First-principles data

[PBEsol] orthorhombic AlPb2NbO6 in Amm2, No. 38: static dielectric constant = 178.9